DFT results

A C atom (in C2H6Ga; bonded to 3 H and Ga; one of 2 alike) of the adsorbed product of the step GaMe3 → GaMe2* + Me* on Ru(0001) (clean surface) (adsorption density 0.99 nm⁻²) was studied in RPBE ΔSCF on r2SCAN+rVV10 geometries (remark: not checked against measurements; the product may have lower forms), where its core-level C 1s binding-energy shift (relative to C bonded to 3 H and Ga in gaseous GaMe3, after adding the adsorbate-free surface's work function) equals -1.57 eV. A C atom (in C4H8O; bonded to H, O and C, and to C of the surface) of reacted butanal (turned into C5H11O (with CH3 from the slab, on Si)) on non-crystalline SiO$_{2}$ carrying 4.1 Si-CH$_{3}$ terminations per nm² of surface (adsorption density 0.69 nm⁻²) was studied in r2SCAN ΔSCF on r2SCAN+rVV10 geometries (remark: not checked against measurements; one small patch, and a learned potential made the glass; other products may be lower), where its core-level C 1s binding-energy shift (relative to C bonded to H, O and C in gaseous butanal) equals -2.62 eV, its initial-state part of the C 1s shift (relative to C bonded to H, O and C in gaseous butanal) equals -1.12 eV and its final-state (screening) part of the C 1s shift (relative to C bonded to H, O and C in gaseous butanal) equals -1.50 eV.